* Y3Ni25 in P-3m1, No. 164: r2SCAN (remark: the magnetic order is undecided) maximum atomic magnetic moment μ_max 1.01 μB, Js 0.44 T, absolute value of the spin polarization at EF 69 %
* NiPd5Zn2 in Pmmm, No. 47: r2SCAN (remark: the magnetic order is undecided) maximum atomic magnetic moment μ_max 0.96 μB, Js 0.13 T, absolute value of the spin polarization at EF 43 %, E(lowest non-FM order) − E(FM) 3 meV per magnetic atom
* MgV2N3 in Cm, No. 8: r2SCAN maximum atomic magnetic moment μ_max 0.95 μB, Js 0.00 T
* Mo2GeN in P63/mmc, No. 194: r2SCAN (remark: the magnetic order is undecided) maximum atomic magnetic moment μ_max 0.31 μB, Js 0.00 T, absolute value of the spin polarization at EF 0.00 %, E(lowest non-FM order) − E(FM) 0.0 meV per magnetic atom
* Ni15O16 in I4/mmm, No. 139: r2SCAN+U maximum atomic magnetic moment μ_max 1.66 μB, Js 0.00 T, E(lowest non-FM order) − E(FM) -81 meV per magnetic atom
* Rb3LaIrO6 in P63/mmc, No. 194: r2SCAN maximum atomic magnetic moment μ_max 1.12 μB, Js 0.00 T, E(lowest non-FM order) − E(FM) -12 meV per magnetic atom
* Pr3Nd2Ge3 in P63/mcm, No. 193: r2SCAN (remark: 4f moments left out; the magnetic order is undecided) maximum atomic magnetic moment μ_max 0.08 μB, Js 0.04 T, absolute value of the spin polarization at EF 4 %, E(lowest non-FM order) − E(FM) 1 meV per magnetic atom
* Ca6TaO8 in Fm-3m, No. 225: r2SCAN (remark: the magnetic order is undecided) maximum atomic magnetic moment μ_max 0.07 μB, Js 0.01 T, absolute value of the spin polarization at EF 19 %
* HfMn2Al5 in I4/mmm, No. 139: r2SCAN maximum atomic magnetic moment μ_max 2.95 μB, Js 0.54 T, absolute value of the spin polarization at EF 28 %, E(lowest non-FM order) − E(FM) 10 meV per magnetic atom
* K2Ca6As in P-3m1, No. 164: r2SCAN+rVV10 maximum atomic magnetic moment μ_max 0.03 μB, Js 0.01 T, absolute value of the spin polarization at EF 12 %, E(lowest non-FM order) − E(FM) 17 meV per magnetic atom
* CuCdGeO4 in P4122, No. 91: r2SCANh maximum atomic magnetic moment μ_max 0.73 μB, Js 0.00 T, E(lowest non-FM order) − E(FM) -9 meV per magnetic atom
* MgVO2 in Fd-3m: r2SCAN+U maximum atomic magnetic moment μ_max 2.19 μB, Js 0.00 T, E(lowest non-FM order) − E(FM) -241 meV per magnetic atom
* hexagonal MnSb: r2SCAN maximum atomic magnetic moment μ_max 3.88 μB, Js 1.00 T, absolute value of the spin polarization at EF 4 %, E(lowest non-FM order) − E(FM) 80 meV per magnetic atom; vs experiment: ordered moment = 3.3 μB (NiAs type, powder, for Mn, 293 K, magnetic form factor extrapolated to zero scattering vector, neutron diffraction), saturation magnetisation = 0.892 T (hexagonal)
* NbMo6S8 in P1, No. 1: r2SCAN (remark: the magnetic order is undecided) maximum atomic magnetic moment μ_max 0.50 μB, Js 0.04 T, absolute value of the spin polarization at EF 88 %, E(lowest non-FM order) − E(FM) 4 meV per magnetic atom
* Ba4NiFeMo2O12 in P4/mmm, No. 123: r2SCAN maximum atomic magnetic moment μ_max 3.74 μB, Js 0.09 T, absolute value of the spin polarization at EF 100 %, E(lowest non-FM order) − E(FM) -10 meV per magnetic atom
* Pt2CoGa in I4/mmm: OFR2 maximum atomic magnetic moment μ_max 1.86 μB, Js 0.44 T, absolute value of the spin polarization at EF 7 %, E(lowest non-FM order) − E(FM) 86 meV per magnetic atom
* Nb2VO3 in P4/mmm, No. 123: r2SCAN maximum atomic magnetic moment μ_max 1.30 μB, Js 0.00 T, absolute value of the spin polarization at EF 0.00 %, E(lowest non-FM order) − E(FM) -4 meV per magnetic atom
* Ti3CuC2 in P63/mmc, No. 194: r2SCAN (remark: the magnetic order is undecided) maximum atomic magnetic moment μ_max 0.10 μB, Js 0.10 T, absolute value of the spin polarization at EF 36 %, E(lowest non-FM order) − E(FM) 3 meV per magnetic atom
* Mn2ZrTe4 in P21/m, No. 11: r2SCAN+rVV10 maximum atomic magnetic moment μ_max 4.20 μB, Js 0.00 T, absolute value of the spin polarization at EF 0.00 %, E(lowest non-FM order) − E(FM) -70 meV per magnetic atom
* Sc9Co4Ga2Si in P4/mmm: r2SCAN (remark: the magnetic order is undecided) maximum atomic magnetic moment μ_max 1.42 μB, Js 0.00 T, absolute value of the spin polarization at EF 0.00 %, E(lowest non-FM order) − E(FM) -2 meV per magnetic atom
* Fe6Ga2BC in R-3m, No. 166: r2SCAN maximum atomic magnetic moment μ_max 2.38 μB, Js 0.00 T, absolute value of the spin polarization at EF 0.00 %, E(lowest non-FM order) − E(FM) -126 meV per magnetic atom
* Cs3Li2Te2 in I4/mmm: r2SCAN+rVV10 maximum atomic magnetic moment μ_max 0.13 μB, Js 0.03 T, absolute value of the spin polarization at EF 36 %
* Ni23RuO24 in C2/m: r2SCAN+U maximum atomic magnetic moment μ_max 1.66 μB, Js 0.05 T, E(lowest non-FM order) − E(FM) -102 meV per magnetic atom
* UCr4C4 in I4/m, No. 87: r2SCAN maximum atomic magnetic moment μ_max 1.46 μB, Js 0.00 T, absolute value of the spin polarization at EF 0.00 %